Computed values

[the learned potential PET-MAD, at its own relaxed structure and not DFT's] PtPa3SnN4 (platinum protactinium tin nitride) (P4/mmm): MLIP-relaxed volume = 17.62 Å3/atom, formation energy from a machine learning potential at its own optimized geometries = -1.705 eV atom⁻¹, energy relative to competing phases from a machine-learning potential at its own optimized geometries = 174 meV/atom